## B19 MoRh (Pmma), uniaxial strain ∥ [100]: +1.2%
WC results
density of states within about 0.2 eV of the Fermi level: 0.790 states/eV per atom
mean Fermi velocity: 5.119 10⁵ m/s

## Cu4AgSn (C2)
DFT-LDA results
density of states within about 0.2 eV of the Fermi level: 0.283 states/eV per atom

## AuCu4In3 (P3m1)
TM results
density of states within about 0.2 eV of the Fermi level: 0.347 states/eV per atom

## monoclinic Mo₂SnSe₆ (Cm), ε_biax = -1.6% in the (001) plane
rev-vdW-DF2 results
density of states within about 0.2 eV of the Fermi level: 0.327 states/eV per atom
energy relative to the unstrained cell: 3.597 meV/atom
mean in-plane stress, positive in tension: -1.454 GPa

## Nb2GaAl3 (R-3m)
HSE03 results
remark: doubtful
density of states within about 0.2 eV of the Fermi level: 0.521 states/eV per atom

## La3Mg4Lu (P4/mmm)
DFT (PBEsol) results
density of states within about 0.2 eV of the Fermi level: 0.994 states/eV per atom

## orthorhombic TiW₂TaSi₄ (Pmm2)
r2SCAN meta-GGA results
remark: doubtful
density of states within about 0.2 eV of the Fermi level: 0.384 states/eV per atom

## A15 V₃Au, uniaxial strain ∥ [110]: +2%
r2SCAN meta-GGA results
density of states within about 0.2 eV of the Fermi level: 1.590 states/eV per atom
energy relative to the unstrained cell: 2.971 meV/atom
uniaxial stress, positive in tension: 3.498 GPa

## cubic TaRuFeIn (F4̄3m), with the lattice vectors of TaRuFeAl
DFT (PBEsol) results
density of states within about 0.2 eV of the Fermi level: 0.188 states/eV per atom
mean Fermi velocity: 2.434 10⁵ m/s
shear modulus (Hill average): 144.7 GPa
Young's modulus (Hill average): 380.9 GPa
elastic constant C11: 505.7 GPa
elastic constant C12: 265.6 GPa

## NbS (P-6m2), +1.5% uniaxial strain along [1-100], other dimensions held
rev-vdW-DF2 results
density of states within about 0.2 eV of the Fermi level: 0.644 states/eV per atom
mean Fermi velocity: 5.423 10⁵ m/s
energy relative to the unstrained cell: 2.916 meV/atom
uniaxial stress, positive in tension: 4.113 GPa

## TiMo2TaSi4 (Pmm2), +2.4% biaxial strain in the (100) plane
sX-LDA results
density of states within about 0.2 eV of the Fermi level: 0.345 states/eV per atom

## tetragonal Zr₈V (I4/mmm), ε_biax = +1.5% in the (001) plane
DFT (PBEsol) results
density of states within about 0.2 eV of the Fermi level: 1.488 states/eV per atom
mean in-plane stress, positive in tension: 1.787 GPa